First-principles data

At the r2SCAN level, FeSe [P4/nmm] (remark: doubtful) shows an electronic density of states near the Fermi level (within about 0.2 eV) of 0.721 states/eV per atom and an average electron speed at the Fermi level of 2.482 10⁵ m/s.

According to PBEsol, orthorhombic PdNiGe [Amm2] has an electronic density of states near the Fermi level (within about 0.2 eV) of 0.264 states/eV per atom.

According to r2SCAN, tetragonal VTiTaC3 [I4mm] ((001) plane strained biaxially by +1.6%) has an electronic density of states near the Fermi level (within about 0.2 eV) of 0.431 states/eV per atom.

At the rSCAN level, tetragonal PdCoGaAl [P4mm] shows an electronic density of states near the Fermi level (within about 0.2 eV) of 0.311 states/eV per atom, an average electron speed at the Fermi level of 6.818 10⁵ m/s, a spin polarization around the Fermi energy of 8.55 % and a largest local spin magnetic moment μ_spin of 0.946 Bohr magnetons.

At the LDA level, B20 NiSi [P213] shows an electronic density of states near the Fermi level (within about 0.2 eV) of 0.333 states/eV per atom.

At the LDA level, orthorhombic ReMoO6 [Amm2] shows an electronic density of states near the Fermi level (within about 0.2 eV) of 0.168 states/eV per atom.

According to PBEsol, Zr2CSn MAX phase has an electronic density of states near the Fermi level (within about 0.2 eV) of 0.403 states/eV per atom.

At the PBEsol level, orthorhombic ordered NiGe0.5Si0.5 [Pmc21] ((010) in-plane biaxial strain of +3%, no out-of-plane cell relaxation) shows an electronic density of states near the Fermi level (within about 0.2 eV) of 0.284 states/eV per atom and a mean in-plane normal stress in the tension-positive convention of 10.26 GPa.

According to revTPSS, rhombohedral NbReS2Se2 [R3m] (remark: doubtful: the average over energy may be far from the value at the Fermi level itself, and can even change the other way) has an electronic density of states near the Fermi level (within about 0.2 eV) of 0.654 states/eV per atom.

At the RPBE level, PdAu2In3 [R3m] (at 4 GPa) shows an electronic density of states near the Fermi level (within about 0.2 eV) of 0.374 states/eV per atom.

At the SCAN level, tetragonal Li2PbSn [P4/mmm] (remark: doubtful: the k-mesh, or the interpolation on it, may be too coarse) shows an electronic density of states near the Fermi level (within about 0.2 eV) of 0.374 states/eV per atom and an average electron speed at the Fermi level of 10.74 10⁵ m/s.

According to MS2, Ag [R-3m] has an electronic density of states near the Fermi level (within about 0.2 eV) of 0.278 states/eV per atom and an average electron speed at the Fermi level of 12.98 10⁵ m/s.